Computed values

## BaHgS2 [Pmc21], temperature: 50
DFT (r2SCAN) results
LTC in the direction of easiest heat flow at 50 K from the phonon Boltzmann equation at the r2SCAN level: 11.11 W/m·K
isotropic average of the lattice thermal conductivity tensor at 50 K without isotopic disorder (phonon Boltzmann equation, r2SCAN meta-GGA): 8.49 W/m·K
four-phonon contribution to the total scattering rate of heat-carrying phonons at 50 K (BTE, r2SCAN): 2.7 %
thermal-conductivity-weighted median phonon mean free path at 50 K from r2SCAN BTE calculations: 233.1 nm
a-axis lattice thermal conductivity at 50 K (r2SCAN, phonon BTE): 11.11 W/m·K
lattice contribution to the thermal conductivity along b at 50 K (Boltzmann transport, r2SCAN meta-GGA): 5.59 W/m·K